Task: estimate the HSE06 result for a fluorine substitutional on oxygen adjacent to a chlorine substitutional on oxygen in alpha-Al₂O₃ (R3̄c) (charge +1, spin 1/2, about C1 symmetry, nucleus: O with 4 Al at 1.87 to 1.99 Å, 3.9 Å from the atom with the most spin) (remark: this charge is never the stable one).
Answer: principal ¹⁷O hyperfine value (smallest in size) -32.5 MHz, principal ¹⁷O hyperfine value (middle in size) -32.5 MHz, principal ¹⁷O hyperfine value (largest in size) -39.7 MHz and core-polarization part of the isotropic ¹⁷O hyperfine coupling 1.08 MHz

Q: What does HSE06 ΔSCF on r2SCAN geometries give for an O atom (neighbours Zn at 1.91 Å (which has 3 O), Zn at 1.97 Å (4 O), Zn at 2.02 Å (4 O), Zn at 2.03 Å (4 O); 2.91 Å from the defect) at an O vacancy holding one H (charge +1; as H on metal; the missing O was bonded to 1 In and 3 Zn; nearest metals Zn at 1.8 Å, Zn at 2.0 Å, In at 2.4 Å, Zn at 2.5 Å and Zn at 3.0 Å) in amorphous InZnO_x (In/Zn = 1/3) (remark: not checked against measurements; a learned potential made the glass; without the cell's charged background, about 0.2 eV higher per unit of positive charge)?
A: The core-level O 1s binding-energy shift (relative to its element's mean in the defect-free film) is 0.28 eV.

Q: What does r2SCAN+rVV10 give for the band of the antisymmetric deformation of CH3 bonded to N (mixed with the antisymmetric deformation of CH3 bonded to C; scissor of CH2 bonded to C and N; 5 modes per cell) at the reacting site before the step N-Hf(NH2)(NEtMe)2* + NH3 → N-Hf(NH2)2(NEtMe)* + HNEtMe (earlier: Hf(NEtMe)4 binds at N-H and loses NEtMe as HNEtMe, then NH3 replaces the grafted group's NEtMe with NH2, releasing HNEtMe) on β-Si3N4(0001) with 6.0 NH2 and 6.0 NH per nm² (1.5 nm² cell) (remark: not checked against measurements)?
A: The infrared intensity (per cell, field normal to the surface) is 2.9 km/mol.

Task: estimate the G0W0@ωB97X-D3(BJ)//ωB97X-D3(BJ) result for gaseous Sn(tBu)(NMe2)2 (name: (tert-butyl)bis(dimethylamido)tin) (remark: not checked against measurements).
Answer: binding energy of occupied level 7 (counted from the highest, with levels of like energy grouped) 9.8 eV, binding energy of occupied level 8 (counted from the highest, with levels of like energy grouped) 11.0 eV, binding energy of occupied level 9 (counted from the highest, with levels of like energy grouped) 11.8 eV, binding energy of occupied level 10 (counted from the highest, with levels of like energy grouped) 12.7 eV, binding energy of occupied level 11 (counted from the highest, with levels of like energy grouped) 13.0 eV and binding energy of occupied level 12 (counted from the highest, with levels of like energy grouped) 13.4 eV